First-principles data

| compound | case | functional | remark | result |
|---|---|---|---|---|
| polar orthorhombic (Pca21) ZrO2 with Gd on 6.25% of the cation sites and compensating vacancies on 1.56% of the O sites | (111) film at 0% biaxial strain, one quasi-random Zr30Gd2O63 cell | r2SCAN+rVV10 | - | mean Bader charge of Gd 2.21 e; mean Bader charge of Zr 2.69 e; mean Bader charge of O -1.35 e |
| Gd-doped tetragonal (P42/nmc) Hf0.5Zr0.5O2 with Gd on 6.25% of cation sites and compensating vacancies on 1.56% of O sites | clamped to the polar phase's (111) plane at +2% biaxial strain, in its own lowest orientation, one quasi-random Hf15Zr15Gd2O63 cell | r2SCAN+rVV10 | the tetragonal cell is distorted, and is tetragonal only on average | mean Bader charge of Gd 2.22 e; mean Bader charge of Hf 2.72 e; mean Bader charge of Zr 2.70 e; mean Bader charge of O -1.36 e |
| Gd,Ti-codoped polar orthorhombic (Pca2_1) HfO2 with Gd on 6.25% and Ti on 3.12% of the cation sites and compensating vacancies on 1.56% of the O sites | stress-free, one quasi-random Hf29Gd2TiO63 cell | r2SCAN+rVV10 | - | mean Bader charge of Gd 2.21 e; mean Bader charge of Hf 2.73 e; mean Bader charge of Ti 2.32 e; mean Bader charge of O -1.36 e |
| non-polar orthorhombic Hf0.5Zr0.5O2 (space group Pbcn) co-doped with 3.12 cat.% Gd and 3.12 cat.% Ta | stress-free, one quasi-random Hf15Zr15GdTaO64 cell | r2SCAN+rVV10 | - | mean Bader charge of Gd 2.23 e; mean Bader charge of Hf 2.74 e; mean Bader charge of Zr 2.70 e; mean Bader charge of Ta 3.05 e; mean Bader charge of O -1.36 e |
| Gd/Nb co-doped tetragonal ZrO2 (P42/nmc) with 12.5% Gd and 12.5% Nb on the cation sites | stress-free, one quasi-random Zr24Gd4Nb4O64 cell | r2SCAN+rVV10 | - | mean Bader charge of Gd 2.23 e; mean Bader charge of Zr 2.70 e; mean Bader charge of Nb 2.83 e; mean Bader charge of O -1.33 e |
| Gd-doped tetragonal (P42/nmc) HfO2 with Gd on 6.25% of cation sites and compensating vacancies on 1.56% of O sites | clamped to the polar phase's (111) plane at +2% biaxial strain, in its own lowest orientation, one quasi-random Hf30Gd2O63 cell | r2SCAN+rVV10 | the tetragonal cell is distorted, and is tetragonal only on average | mean Bader charge of Gd 2.22 e; mean Bader charge of Hf 2.73 e; mean Bader charge of O -1.37 e |